DFT results

| compound | symmetry | case | functional | remark | result |
|---|---|---|---|---|---|
| orthorhombic MnZn2N3 | Cmc2_1, #36 | (100)-oriented surface, thickness t = 14.1 Å | DFT (PBEsol) | not the ground state | density of states within about 0.2 eV of the Fermi level 0.311 states/eV per atom; spin polarisation near the Fermi level -26.75 %; largest spin moment on one atom 1.371 μB |
| cubic Ba2YAuO6 | Fm-3m, #225 | neutral O vacancy (VO), 40 atoms per supercell | r2SCAN meta-GGA | - | computed widest gap near the Fermi level 1.565 eV; computed gap between filled and empty levels 1.565 eV |
| monoclinic Zn2Ti3O8 | C2/m, #12 | neutral Li at an interstitial site (Li_{i}), 26 atoms per supercell | mBEEF | doubtful: a missing or small moment may come from starting with too little spin, or none | net spin moment of the cell 0.001 μB; largest spin moment on one atom 0.000 μB |
| hexagonal AuAg | P-6m2, #187 | (11-20)-oriented surface, thickness t = 5.7 Å | r2SCAN meta-GGA | - | surface energy 1.04 J/m² |
| orthorhombic Sc4PS2 | Cmcm, #63 | - | MACE-MPA-0 (machine-learned potential) | - | shear modulus (Hill average) 46.28 GPa; Young's modulus (Hill average) 120.5 GPa; highest zone-centre vibration of the computed cell 377.7 cm⁻¹; Poisson's ratio (Hill average) 0.302; longitudinal speed of sound in a polycrystal 6.850 km/s; transverse speed of sound in a polycrystal 3.647 km/s |
| trigonal CsSrBiBr6 | P312, #149 | (11-20)-oriented surface, thickness t = 11.5 Å | DFT (PBEsol) | - | electron affinity 3.78 eV |
| rhombohedral MgSnIn4S8 | R3m, #160 | Pb replacing In (PbIn) (6-fold site), sublattice concentration 1/8 | HSE06 hybrid DFT | - | density of states within about 0.4 eV of the Fermi level 0.100 states/eV per atom |
| tetragonal RbMnSe2 | I-4m2, #119 | - | r2SCAN meta-GGA | - | density of states within about 0.2 eV of the Fermi level 0.429 states/eV per atom; mean Fermi velocity 3.296 10⁵ m/s; spin polarisation near the Fermi level 100 %; largest spin moment on one atom 4.074 μB |
| orthorhombic Mo2VReTe8 | Imm2, #44 | neutral Te vacancy (Vac_{Te}) (site 4 of 4), 24 atoms per supercell | DFT (PBEsol) | doubtful | net spin moment of the cell 0.000 μB |
| MgHgZn4Te6 | Cm | - | DFT-LDA | doubtful: it includes the strain energy of another functional's geometry | energy of formation -0.40 eV per atom |
| C40 TaGe2 | - | Na replacing Ta (NaTa), doped with 16.7% sodium | r2SCAN meta-GGA | - | density of states within about 0.4 eV of the Fermi level 0.322 states/eV per atom |
| orthorhombic NbMo2Rh | Ama2, #40 | - | HSE06 hybrid DFT | - | computed band gap 0.00 eV |
| orthorhombic HgS | Pmn2_1, #31 | (100)-oriented surface, thickness t = 9.6 Å | DFT-LDA | - | electron affinity 5.41 eV |
| trigonal Cs2KI3 | P-3m1, #164 | (11-20)-oriented surface, thickness t = 10.5 Å | DFT-LDA | - | surface energy 0.25 J/m² |
| monoclinic RbSc5Se8 | C2/m, #12 | - | r2SCAN meta-GGA | - | computed band gap 1.43 eV |
| monoclinic Cd2Hg8S5Se5 | Cm, #8 | - | SevenNet-l3i5 (machine-learned potential) | - | energy of formation -0.26 eV per atom |